{"compound": "AgMnInTe3 (silver manganese indium telluride)", "space_group": "No. 8", "system": "spins parallel", "method": "GGA-PBEsol", "unit-cell edge length a [Å]": 14.80, "b lattice parameter [Å]": 4.518, "lattice constant c [Å]": 6.314, "volumetric mass density [g cm⁻³]": 5.739, "average nearest-neighbour interatomic distance [Å]": 2.695}
{"compound": "CrV2CN2", "space_group": "No. 69", "system": "+1% biaxial strain in the (001) plane", "method": "MACE-MPA-0 (machine-learned potential)", "volume per atom [Å³ per atom]": 8.6}
{"compound": "Pd3Al", "space_group": "Pm-3m", "method": "BLYP", "calculated VBM–CBM gap [eV]": 0.00}
{"compound": "Zr2MoSi2 (zirconium molybdenum silicide)", "space_group": "No. 12", "method": "r²SCAN", "mean Mo-site bond distance (CN = 4) [Å]": 2.501}
{"compound": "intermetallic CoNi4Au3", "space_group": "No. 65", "method": "HSE", "remark": "doubtful: the cell isn't fully relaxed", "magnetization M [μ_B/atom]": 0.75}
{"compound": "CB4Cl6O", "space_group": "R3m", "system": "+3% shear strain between [0001] and [11-20]", "method": "r²SCAN", "calculated VBM–CBM gap [eV]": 4.56}
{"compound": "BaPb2Te3", "space_group": "P-3m1", "system": "+1% biaxial strain in the (0001) plane", "method": "HSE", "calculated E_g (direct) [eV]": 1.770, "median photon energy hν for optical transitions [eV]": 3.543}
{"compound": "C4Cl4S3", "space_group": "No. 2", "system": "+1.5% biaxial strain in the (001) plane, other dimensions held", "method": "rVV10", "calculated VBM–CBM gap [eV]": 1.47}
{"compound": "ytterbium oxychloride", "space_group": "No. 166", "system": "-1% uniaxial strain along [11-20]", "method": "HSE06+D3", "remark": "4f levels left out", "calculated VBM–CBM gap [eV]": 6.07}
{"compound": "AgYF4 (silver yttrium fluoride)", "space_group": "No. 123", "system": "on the lattice of AgSbF4", "method": "HSE", "calculated E_g (direct) [eV]": 4.786, "median photon energy hν for optical transitions [eV]": 13.91}
{"compound": "intermetallic WGa", "space_group": "No. 141", "method": "r²SCAN", "volumetric mass density [g cm⁻³]": 13.85, "average nearest-neighbour interatomic distance [Å]": 2.493, "unit-cell edge length a [Å]": 3.568, "lattice constant c [Å]": 19.10, "mean Ga-site bond distance (CN = 2) [Å]": 2.420}
{"compound": "alpha-sodium cobalt oxide", "system": "+1% uniaxial strain along [1-100]", "method": "GGA-PBEsol", "calculated E_g (direct) [eV]": 0.906}